First-principles data

hydroxylated α-cristobalite SiO2(101) with 4.9 single silanols per nm², reaction O-SiH(NMe2)2* + H → O-Si(NMe2)2* + H2 (hydrogen abstraction by a radical; following O-H* + SiH(NMe2)3 → O-SiH(NMe2)2* + HNMe2; the grafted Si is bonded to one O of the surface), surface cell area 1.63 nm² by ωB97M-V//r2SCAN+rVV10 (remark: not checked against measurements) => barrier height referenced to the adsorbed state 0.08 eV, ΔE‡ measured from the infinitely separated reactants 0.23 eV, reverse activation barrier measured from the adsorbed final state 0.59 eV, energetic span δE, max(Ej − Ei) with state j after state i, desorption included 0.23 eV